DFT results

| compound | symmetry | system | functional | result |
|---|---|---|---|---|
| Pb2 S1 Se3 Sn2 | Pmm2 | +1.5% [010] uniaxial strain | r²SCAN | longest Se–X distance (X = first-shell neighbor) 3.229 Å; mean strain normal to the load axis -0.096 % |
| Hg4 Mg2 S1 Se5 | Cm | (100)-plane biaxial strain: +1.5% | HSE06 | longest Se–X distance (X = first-shell neighbor) 2.697 Å; strain component in the direction normal to (100) -1.552 % |
| Sc2 Se3 Te1 | P1 | (010)-plane biaxial strain: -4.5% | r²SCAN | longest Se–X distance (X = first-shell neighbor) 2.779 Å; strain component in the direction normal to (010) 3.522 % |
| elemental selenium (Se) | C2/m | external pressure of 1 GPa | rVV10 | longest Se–X distance (X = first-shell neighbor) 2.358 Å; relative change in volume ΔV/V0 -5.462 % |